Computed values

Compound	Space group	Method	Remark	Result
triclinic Ca₁₀(AsO₄)₆(O₂)	P1, triclinic	DFT-HSE06	-	theoretical minimum vertical gap between the valence and conduction bands 4.28 eV; bandgap calculated with spin–orbit coupling (SOC) 4.26 eV
orthorhombic MgZn₂Be₃S₆	Pna2₁, orthorhombic	DFT-HSE06	-	theoretical minimum vertical gap between the valence and conduction bands 4.79 eV
Pm₂Zr₂O₇ pyrochlore	-	DFT-HSE06	4f levels left out	theoretical minimum vertical gap between the valence and conduction bands 5.01 eV
monoclinic PtTiS₄	P2/m, monoclinic	DFT-HSE06	-	theoretical minimum vertical gap between the valence and conduction bands 1.29 eV; bandgap calculated with spin–orbit coupling (SOC) 1.23 eV
monoclinic AgGeSiP₃	Cm, monoclinic	DFT-HSE06	-	theoretical minimum vertical gap between the valence and conduction bands 0.40 eV; bandgap calculated with spin–orbit coupling (SOC) 0.31 eV
orthorhombic K₂TiO₃	Cmce, orthorhombic	DFT-HSE06	-	theoretical minimum vertical gap between the valence and conduction bands 5.74 eV
monoclinic CoSiTe	P2₁/c, monoclinic	DFT-HSE06	-	theoretical minimum vertical gap between the valence and conduction bands 1.29 eV
tetragonal CuGaI₄	I-4, tetragonal	DFT-HSE06	-	theoretical minimum vertical gap between the valence and conduction bands 3.19 eV; bandgap calculated with spin–orbit coupling (SOC) 2.95 eV; mass per unit volume 4.39 g/cm^3; energy above the lowest-energy combination of other phases -28 meV per atom